Computed values

We ran HSE06-D3(BJ)//r²SCAN+rVV10 with a ωB97M-V cluster correction on the reaction O-H* + NbF5 → O-NbF4* + HF (first ligand exchange) on α-cristobalite SiO$_{2}$(101) with a single-silanol density of 4.9 nm⁻² (periodic cell with a 1.63 nm² cross section) (remark: r2SCAN+rVV10 missed its lab check on barriers; the path ends above the lowest product, and the step's own rise may be far lower) and found that its overall barrier E$_{b}$ (biggest climb from any state to a downstream state, up to and including desorption) is 1.11 eV. We ran r²SCAN+rVV10//rev-vdW-DF2 on the reaction Al(CH3CH(CH2)CH3)(Me-amd)* → Al(CH3CH(CH2)CH3)* + Me-amd* on Al-terminated NiAl(100) (Me-amd: N,N'-dimethylacetamidinate) (remark: the same calculation in rev-vdW-DF2 missed its lab check; DFT didn't follow the whole path) and found that its forward activation barrier from the adsorbed reactant is 0.91 eV. We ran r²SCAN on r²SCAN+rVV10 geometries on a C atom (bonded to 3 H and C) of intact adsorbed acetic acid on hydroxylated α-Al$_{2}$O$_{3}$(1$\bar{1}$02) surface with 4.1 terminal and 4.1 bridging OH groups per nm² (surface concentration Γ = 0.82 nm⁻²) (remark: a bond of the surface opens) and found that its atoms-in-molecules (AIM) charge on C in the ground state is -0.07 e, its atoms-in-molecules (AIM) charge on C with the core vacancy present and its charge counted is -1.12 e and its Bader electrons gained by the adsorbate upon core-hole creation (overestimates the charge transfer) is 0.19. When an O atom (bonded to 3 Ga; 3.82 Å from the defect) at an O vacancy holding one H (charge +1; as H on metal; the missing O was bonded to 2 Ga and 1 Zn; nearest metals Ga at 1.8 Å, Ga at 2.2 Å, Zn at 2.4 Å, Ga at 2.9 Å and Ga at 3.1 Å) in amorphous Ga-Zn oxide (Ga:Zn = 5:1) is calculated with r2SCAN (remark: such values missed their lab check; a learned potential made the glass), the ¹⁷O quadrupolar coupling constant C_Q is 4.42 MHz and the electric field gradient asymmetry parameter is 0.41. When Hf-site Ta adjacent to O-site C in HfO$_{4}$Zr (space group Pc, #7) (polar orthorhombic phase, Hf and Zr in alternate (001) planes, charge 0, spin 1/2, on the O site with 2 Hf and 1 Zr at a mean 2.11 Å, about C1 symmetry, nucleus: Ta with 1 C at 1.97 Å and 6 O at 2.04 to 2.26 Å, part of the defect, 1.97 Å from the atom with the most spin) is calculated with DD-PBE0 on HSE06 geometries (remark: this charge is never the stable one), the net spin within the atom's Voronoi cell is 0.070 electrons. We ran HSE06 ΔSCF on r²SCAN+rVV10 geometries on a C atom (in C6H15O3Ti; bonded to 2 H, O and C; one of 3 alike) of the adsorbed product of the step O-H* + Ti(OEt)4 → O-Ti(OEt)3* + EtOH on hydroxylated anatase TiO2(001), with 4.7 terminal OH per nm² (coverage 0.78 per nm²) (remark: not checked against measurements; the real surface's full reconstruction is left out; the product may have lower forms) and found that its core-level C 1s binding-energy shift (relative to C bonded to 2 H, O and C in gaseous Ti(OEt)4) is -0.01 eV. We ran r²SCAN on r²SCAN+rVV10 geometries on an isolated slab with 12 metal-atom layers built from bulk ferroelectric Pca21 HfO$_{2}$ in the (101) orientation (P along c, 1 F⁻ adsorbed on the P+ surface and 1 F substituting for O on the P− surface per 36 Å²) (remark: not checked against measurements; the bare film is only metastable) and found that its surface charge-pair formation energy E$_{f}$ with respect to the clean film (per pair, HF in, H$_{2}$O out, favorable if negative) is -5.010 eV. When an In atom (bonded to 5 O; 2.91 Å from the defect) at an O vacancy holding one H (charge +1; as H on metal; the missing O was bonded to 2 In and 2 Ga; nearest metals Ga at 2.1 Å, In at 2.2 Å, Ga at 2.4 Å, In at 2.9 Å and In at 3.4 Å) in amorphous In-Ga oxide (In:Ga = 1:1) is calculated with HSE06 on r²SCAN geometries (remark: such values missed their lab check, which had only other elements; a learned potential made the glass; the structure isn't a minimum in HSE06; the sign means little, as η is near 1), the C_Q (e²qQ/h) of ¹¹⁵In is -227 MHz. When an O atom (bonded to 2 In, 1 Ga and 1 Zn; 3.24 Å from the defect) at an O vacancy (charge 0; the missing O was bonded to 1 In, 1 Ga and 1 Zn; nearest metals Zn at 2.1 Å, In at 2.3 Å, Ga at 2.5 Å, Ga at 2.6 Å and Zn at 3.2 Å) in amorphous In-Ga-Zn-O (In:Ga:Zn = 3:2:1) is calculated with LAK on r²SCAN geometries (remark: such values missed their lab check; a learned potential made the glass), the ¹⁷O quadrupolar coupling constant C_Q is 2.51 MHz. We ran LAK on r²SCAN geometries on a Ga atom (bonded to 4 O at 1.80 to 1.87 Å) in amorphous In-Ga-Zn-O (In:Ga:Zn = 4:1:1) (sample 6, generated by quenching, no defect introduced) (remark: such values missed their lab check; a learned potential made the glass) and found that its ⁷¹Ga C_Q is -16.3 MHz. When the (111) O$_{3}$SrTi surface (space group Pm$\bar{3}$m, #221) (cubic perovskite structure, 15.8 Å slab, with a stepped cut in a cell of 5.52 × 9.57 Å) is calculated with r2SCAN (remark: in r2SCAN the structure is unstable, or nearly so, even before it's strained; may depend on the slab's thickness; on a k-mesh that may miss the band edges), the calculated band gap E$_{g}$ of the slab (surface states included) is 2.45 eV. When a Si vacancy near the interface of nitrided SiO2 on Si0.75Ge0.25(110) strained to Si (2.7 Å into the Si0.75Ge0.25 from interface 1, at a site bonded to 2 Ge + 2 Si) is calculated with HSE06 (remark: one site in one model; a nearby site is lower; a lower state of another sort isn't counted; the defect moves or rebonds away from this site; includes a wider rearrangement of the stack; its rebonding leaves an atom further out short of a bond; this method missed its lab check), the disproportionation energy U_eff for 2 D^q → D^(q+1) + D^(q−1), q = -1 is 0.22 eV. When the reaction Si3H8* → SiH3SiH2* + SiH3* on Si-terminated IrSi(011) (axes b < a < c) precovered with 2.5 CH2CHCH2 per nm² (simulation cell of 1.57 nm² in the surface plane) is calculated with RPBE//rev-vdW-DF2 (remark: it may split as it lands; the layer rearranges into a higher form than its reference, and a lower one may exist; the path may rise further; only an estimate, as no saddle converged; further bonds break past the saddle; the reactant is unbound in this method, so this means little), the forward activation barrier from the adsorbed reactant is 1.82 eV. When an O atom (bonded to 4 Zn; 3.06 Å from the defect) (the lower in coupling of 2 such) at an O vacancy holding one H (charge -1; as H on metal; the missing O was bonded to 2 In and 2 Zn; nearest metals Zn at 1.8 Å, Zn at 2.0 Å, In at 2.3 Å, In at 2.7 Å and Zn at 3.4 Å) in a-In-Zn-O (cation ratio In:Zn = 1:5) is calculated with r2SCAN (remark: such values missed their lab check; a learned potential made the glass; it may ionize in a larger cell; metals trap two of the electrons, and in HSE06 such forms are almost never as stable as charge +1), the ¹⁷O quadrupolar coupling constant C_Q is -2.11 MHz and the electric field gradient asymmetry parameter is 0.69. We ran LAK with a full core hole on r²SCAN geometries on an O atom (of a hydroxyl; neighbours In at 2.18 Å (which has 6 O), In at 2.23 Å (5 O), In at 2.32 Å (5 O); H at 0.998 Å; 1.0 Å from the defect) at interstitial H (charge +1; as a hydroxyl; nearest metals In at 2.6 Å, Ga at 2.7 Å, In at 2.7 Å, In at 2.9 Å and In at 3.0 Å) in amorphous In-Ga-Zn-O (In:Ga:Zn = 3:1:1) (convolved with a 1 eV broadening function, energies calibrated on the observed peak of ZnO) (remark: such values missed their lab check; a learned potential made the glass) and found that its O K-edge onset energy (σ = 0.25 Mb) is 533.33 eV, its O K-edge XAS intensity-weighted average energy (IWAE, 528–548 eV) is 539.52 eV, its O K-edge NEXAFS peak position (1st of 2) is 534.6 eV and its energy position of oxygen K-edge XANES peak 2 of 2 is 539.6 eV. When C2/m β-Ga$_{2}$O$_{3}$ with 4.17% Re-for-Ga substitution (1.6×10²¹ dopants per cm³) (periodic neutral impurity centers of C$_{1h}$ symmetry, 6 O in the first coordination shell, pristine r2SCAN lattice vectors, non-SOC calculation) is calculated with TASK on r²SCAN geometries (remark: not checked against measurements; dopant states pin the Fermi level, so the carrier count is an estimate), the band center of the lowest minority-spin Re d-derived CB state above the valence-band maximum is 4.25 eV, the lower edge of the lowest minority-spin Re d band in the conduction band relative to the VBM is 4.18 eV, the top of the lowest minority-spin Re d level in the conduction band above the valence band edge is 4.29 eV, the occupancy of the lowest-energy minority-spin Re d-like state in the CB is 97 % and the share on Re of the lowest minority-spin Re d level in the conduction band is 83 %. When an O atom (bonded to 1 In, 1 Ga and 1 Zn; 2.87 Å from the defect) at interstitial H (charge -1; as H on metal; nearest metals Zn at 1.7 Å, Ga at 1.9 Å, Zn at 2.4 Å, Ga at 2.5 Å and In at 3.4 Å) in amorphous In-Ga-Zn-O (In:Ga:Zn = 1:2:1) is calculated with HSE06 on r²SCAN geometries (remark: such values missed their lab check; a learned potential made the glass; usually not the lowest form at this charge), the ¹⁷O quadrupolar coupling constant C_Q is 3.95 MHz. When gaseous RuH2Cl (name: chlorodihydridoruthenium) is calculated with binary-encounter-Bethe (BEB) theory on G0W0 levels//ωB97X-D3(BJ) (remark: not checked against measurements; a species has a lower, rearranged form), the total electron-impact ionization cross section Q$_{ion}$(70 eV) is 11.2 Å², the total electron-impact ionization cross section Q$_{ion}$(100 eV) is 10.8 Å², the total electron-impact ionization cross section Q$_{ion}$(200 eV) is 8.48 Å², the total electron-impact ionization cross section Q$_{ion}$(500 eV) is 4.97 Å² and the total electron-impact ionization cross section Q$_{ion}$(1000 eV) is 3.00 Å². We ran r²SCAN+rVV10//rev-vdW-DF2 on Al(CH$_{3}$CH(CH$_{2}$)CH$_{3}$)Cl* → Al(CH$_{3}$CH(CH$_{2}$)CH$_{3}$)* + Cl* on Al-terminated Ni$_{2}$Al$_{3}$(10$\bar{1}$1) (remark: this method puts whole depositions too far uphill) and found that its ΔE$_{rxn}$ (species adsorbed separately) is -0.50 eV. When a single Zn adatom at a densely packed step edge of Mo(110) is calculated with PBEsol (remark: the same calculation in r2SCAN+rVV10 missed its lab check on metal adatoms), the E$_{ads}$(step foot) relative to the gas-phase atom (negative = exothermic) is -2.413 eV. We ran rev-vdW-DF2//r²SCAN+rVV10 on the reaction O(surface) + 1/2 S2(g) → S(surface) + 1/2 O2(g) on initially bare MgO(100), after replacing 0.7 O per nm² by S (1.41 nm² cell) (remark: not checked against measurements) and found that its average ΔE of reaction over the coverage range from zero to the present coverage is 1.94 eV. We ran HSE06-D3(BJ)//r²SCAN+rVV10 on the etch step (*Si)GeI3 + H2O(g) → *SiH + GeI3(OH)(g) (H2O breaking the last Ge-Si back bond) on Si(111) surface with each topmost Si atom bonded to one H atom (periodic slab with a lateral area of 1.15 nm²) (remark: not checked against measurements) and found that its adsorption energy of the pre-reaction complex (negative if exothermic) is -0.24 eV, its ΔE (separated reactants → separated products) is 1.01 eV, its reaction energy from separated reactants to adsorbed products is 0.42 eV and its desorption energy of the gas-phase product is 0.59 eV. We ran rev-vdW-DF2 on an ordered monolayer of the amine C12H27N (R-NH2 → RNH2*, R = dodecyl) on bare m-ZrO$_{2}$(001) surface (molecular coverage 2.48 nm⁻², 2 per periodic cell) (remark: this kind of calculation missed its lab check; such changes were mostly too negative; the surface may rebuild to a lower form; includes a rearrangement of the surface) and found that its surface-dipole contribution to the work function change on coating (vacuum-level step, no band bending) is -1.46 eV. When an O atom (neighbours Ga at 1.82 Å (which has 3 O), Ga at 1.89 Å (5 O), In at 2.10 Å (6 O); 2.7 Å from the defect) at an O vacancy (charge 0; the missing O was bonded to 3 Ga; nearest metals Ga at 1.4 Å, Ga at 1.6 Å, Ga at 2.3 Å, In at 3.2 Å and In at 3.7 Å) in a-In-Ga-O (cation ratio In:Ga = 1:2) is calculated with r2SCAN (remark: such values missed their lab check; a learned potential made the glass; includes a lasting rearrangement of the glass), the ¹⁷O quadrupolar coupling constant C_Q is 4.60 MHz and the electric field gradient asymmetry parameter is 0.62. When a vacancy on the N sublattice adjacent to B-site Mg in hexagonal BN (at the measured lattice, charge -1, spin 1/2, about Cs symmetry, nucleus: B with 3 N at 1.43 Å, 2.42 Å from the atom with the most spin) is calculated with DD-PBE0 on HSE06 geometries, the isotropic component of the boron-11 hyperfine interaction is 3.90 MHz, the axial part b of the boron-11 hyperfine tensor (where A∥ = a + 2b) is 3.07 MHz, the nuclear quadrupole coupling constant of ¹¹B is 3.62 MHz and the net spin within the atom's Voronoi cell is 0.044 electrons. When Y-site Fe in YAG (Al$_{5}$O$_{12}$Y$_{3}$) (space group Ia$\bar{3}$d, #230) (each chemical potential set to the energy per atom of the pure element) is calculated with r²SCAN with HSE06 band edges (remark: not checked against measurements), the formation energy with the Fermi level at midgap is 7.21 eV and the ground-state defect charge for E$_{F}$ − E$_{V}$ = E$_{g}$/2 is 0.00 e. When the etch step COF2(g) → COF (on 1 Ge) + F (on 1 Ge) (COF2 breaking its C-F bond) on Ge(100) (clean, p(2×2), buckled dimers) (periodic slab with a lateral area of 1.28 nm²) is calculated with r²SCAN+rVV10 (remark: the saddle covers only a later part of the step), the zero-point vibrational energy (ZPVE) contribution to the transition state energy relative to isolated reactants is -0.03 eV. When the polar Pca2₁ phase of ZrO$_{2}$ with 6.25 cat.% La and 3.12 cat.% Mo (unstressed, a single quasi-random Zr$_{29}$La$_{2}$MoO$_{64}$ supercell, uniform P reversal in which polar and spacer layers trade places) is calculated with r²SCAN+rVV10, the transition-state volume per cation is 34.77 Å^3 and the calculated energy band gap (at the transition state) is 2.39 eV. We ran r²SCAN+rVV10//rev-vdW-DF2 on dissociation of adsorbed HF into adsorbed F and H on Si-terminated HfSi(210), lattice axes ordered b < c < a (remark: the same calculation in rev-vdW-DF2 missed its lab check) and found that its forward activation barrier from the adsorbed reactant is 0.04 eV and its saddle-point energy with respect to the gaseous reactant is -0.71 eV. We ran r2SCAN on Si-site Ga adjacent to Si-site B in 4H-CSi (space group P6$_{3}$mc, #186) (4H polytype, charge -1, C1 symmetry, local vibrational mode: the highest of 3, in a phonon gap) (remark: its lab check passed, but had no case like this) and found that its harmonic vibrational frequency shift on substituting ¹⁰B for the defect's ¹¹B is 4.3 cm^-1 and its harmonic wavenumber shift on replacing ¹²C with ¹³C at a neighboring site 1.76 Å from the defect B atom is -6.5 cm^-1. When an In atom (with a share of the trapped electrons; neighbours O at 2.21, 2.24, 2.36 and 2.37 Å; nearest metal In at 3.07 Å; 2.1 Å from the defect) at an O vacancy holding one H (charge -1; as H on metal; the missing O was bonded to 3 In and 1 Zn; nearest metals In at 2.1 Å, Zn at 2.3 Å, In at 2.4 Å, In at 2.4 Å and In at 3.1 Å) in amorphous In-Ga-Zn-O (In:Ga:Zn = 1:3:6) is calculated with r2SCAN (remark: such values missed their lab check, which had only other elements; a learned potential made the glass; it may ionize in a larger cell; metals trap two of the electrons, and in HSE06 such forms are almost never as stable as charge +1), the C_Q (e²qQ/h) of ¹¹⁵In is -193 MHz and the electric field gradient asymmetry parameter is 0.53. We ran harmonic transition-state theory on rev-vdW-DF2 on the reaction Ir(acac)3* → Ir(CH$_{3}$C(O)CC(CH$_{3}$)O)(acac)2* + H* on Ir(211) precovered with 2.2 Si per nm² (1.82 nm² cell, acac: acetylacetonate) (remark: this method missed its lab check on clean surfaces' barriers; the barrier may be far too high, as the path may not begin at the reactant's lowest pose; may be too fast, as any rise to the separated fragments isn't counted) and found that its log10 k$_{fwd}$ (s⁻¹) at 200 °C is 4.9, its log10 k$_{fwd}$ (s⁻¹) at 300 °C is 6.3, its log10 k$_{fwd}$ (s⁻¹) at 400 °C is 7.4 and its log10 of the probability of reaction per surface impingement from the gas at 300 °C is 0.0.